DFT results

We ran PBE on the (11-20) surface of AgCuBr2 (space group R3m) (4.2 Å film) and found that its CBM depth below vacuum is 3.7 eV. We ran PBEsol on substitutional cobalt on the chromium site in Mo₃CrN₄ (space group P3̄m1, trigonal) (1 in every 4 substituted) and found that its lattice parameter a is 2.819 angstrom, its c-axis lattice parameter is 10.94 angstrom, its mean distance between the dopant and its 6 nearest neighbours is 2.092 angstrom and its change in average atomic volume is 0.449 %. When the (0 1 0) ZrCS surface (space group C2/m, monoclinic) (thickness t = 3.6 Å) is calculated with PBE, the workfunction is 4.7 eV. We ran r²SCAN on Lu₅Sc₃Te (space group P6̄2m, hexagonal) and found that its ΔHf is -0.3 eV/atom. We ran RPBE on the (1 1 1) Cu3Au-type Pd₃Sn surface (thickness t = 9.3 Å) and found that its workfunction is 4.6 eV. We ran r²SCAN on the (010) surface of Cd3SSe2 (space group Imm2) (6.4 Å film) and found that its VBM depth below vacuum is 6.0 eV. When ordered Sn₀.₁Ge₀.₁Si₀.₈ (space group P1, triclinic) is calculated with PBEsol (remark: doubtful), the static dielectric constant is 15. When a (11-20) film of BaSi₂ (ca. 10 Å thick) is calculated with rev-vdW-DF2, the workfunction is 3.3 eV. We ran PBE on the (112̄0) ordered Ta₀.₂₅Nb₀.₇₅N surface (space group P6̄m2, hexagonal) (thickness t = 4.5 Å) and found that its surface energy per unit area is 2.4 J m⁻². When substitutional carbon on the nitrogen site (site 5 of 6) in LaBN₂ (space group P1̄, triclinic) (1 in every 12 substituted) is calculated with PBEsol, the ΔE_sub is 4.2 eV. When a sheet of HfSTe is calculated with HSE06 (remark: doubtful: the result may owe much to the strain of another method's geometry), the theoretical bandgap energy is 0.3 eV. When a neutral In vacancy in InPS4 (space group I-4) (30-atom cell) is calculated with PBEsol (remark: doubtful), the net magnetic moment of the simulation cell (spin only) is 0.999 μB and the largest single-site spin moment (m_max) is 0.210 μB. We ran rev-vdW-DF2 on the (0 1 0) FeNiB₂ surface (space group P2₁/m, monoclinic) (thickness t = 9.1 Å) (remark: doubtful: it includes the strain energy of another functional's geometry) and found that its surface energy per unit area is 3.3 J m⁻². When a neutral arsenic vacancy (next to 3 Ga and 1 In) in ordered In₀.₂₅Ga₀.₅Al₀.₂₅As (space group P3m1, trigonal) (32 atoms per supercell) is calculated with PBEsol (remark: doubtful), the net magnetic moment of the simulation cell (spin only) is 0.272 μB and the largest single-site spin moment (m_max) is 0.016 μB. When a (001) film of NiS (about 14 Å thick, with Te for the outermost S) is calculated with PBE, the density of states within about 0.2 eV of the Fermi energy is 0.718 states/eV per atom. We ran PBE on the (1 0 0) Mn₂AlSb surface (space group P2₁, monoclinic) (thickness t = 4.9 Å) and found that its magnetization M is 1.6 μB per atom. When ordered Ga₀.₇₅Al₀.₂₅Sb (space group Pm, monoclinic) is calculated with r²SCAN0, the theoretical maximum gap around the Fermi energy is 1.421 eV and the theoretical ε(lowest unoccupied) − ε(highest occupied) is 1.421 eV. We ran PBEsol on Sr₂NiTeO₆ (space group I4/m, tetragonal) (remark: not the ground state) and found that its largest single-site spin moment (m_max) is 1.539 μB. When a neutral hafnium vacancy (site 1 of 3) in ordered Hf₀.₇₅Ti₀.₂₅N (space group Pmm2, orthorhombic) (32-atom cell, chemical potentials of the pure elements) is calculated with LDA (remark: doubtful: it includes the strain energy of another functional's geometry), the formation energy is 5.0 eV. When Bi2IBr (space group C2/m) is calculated with r²SCAN+D3(BJ), the volume is 38 Å³ per atom. When ScAlTa₂O₈ (space group Imm2, orthorhombic) is calculated with PBE, the lattice parameter a is 6.655 angstrom, the lattice parameter b is 6.683 angstrom and the c-axis lattice parameter is 6.143 angstrom. When the (1 1 1) Sr₂CoH₆ surface (space group Fm3̄m, cubic) (thickness t = 17.2 Å) is calculated with PBEsol, the density of states within about 0.2 eV of the Fermi energy is 0.204 states/eV per atom. When ordered GaP₀.₄As₀.₄Sb₀.₂ (space group Cm, monoclinic) is calculated with PET-MAD-S 1.6 (machine-learned potential), the volume is 23 Å³ per atom. When the (0 0 1) B20 NiSi surface (space group P2₁3, cubic) (thickness t = 6.7 Å) is calculated with LDA, the workfunction is 4.8 eV. Experiment gives NiSi (Pnma) a work function of 4.82 eV.